DFT-LDA run on GaPt2Fe [#139], uniaxial strain ε = +2% along [001] finished: density of states within about 0.2 eV of the Fermi energy = 0.980 states/eV per atom, average electron speed at the Fermi level = 2.643 10⁵ m/s, degree of spin polarisation around E_F = -70.63 %, highest spin moment of any atom = 2.784 μ_B
MACE-MPA-0 (machine-learned potential) run on Pt3Mo [#166] finished: V/N = 15.6 Å³/atom
r2SCAN meta-GGA run on WNb2 [P-1] finished: V/N = 17.2 Å³/atom
HISS run on Si6H14O5 [#5], P = 3 GPa (remark: doubtful) finished: hole effective mass (harmonic mean over directions) = 1.875 m₀
r2SCAN-L run on LaGe3 [#194] finished: V/N = 22.1 Å³/atom
HSEsol run on SnTiO4 [#19] finished: V/N = 11.4 Å³/atom
LDA+U run on ZrFeBiSrO6 [#146] (remark: not the ground state) finished: total magnetic moment per atom = 0.50 μB per atom
DFT-LDA run on Ti4MoWNi2 [P4/mmm] finished: calculated electronic band gap = 0.00 eV